Crystal, Symmetry, Theory, Result
S4SnTi, I-4, PBEsol, direction-averaged hole mass m_h (harmonic mean) 0.778 m_e; G_VRH 9.78 GPa; polycrystalline Young's modulus (Hill) 24.05 GPa; stiffness matrix element C11 22.39 GPa; stiffness matrix element C12 3.84 GPa
B6SbP5, P31m, HSE06, direction-averaged hole mass m_h (harmonic mean) 0.346 m_e